Computed values

Calculations on the band of the Si-H stretch of SiH2 bonded to two Si (4 modes per cell) at the reacting site before the step H* + H* → H2(g) (with one atom from each of two neighbouring top atoms that aren't dimerised (SiH-H and SiH-H); each site atom also has an outer H) on H-covered Si(001)-2×1 (2.4 nm² cell) with rev-vdW-DF2 (remark: not checked against measurements) yield an IR intensity per cell with the field normal to the surface of 24 km/mol.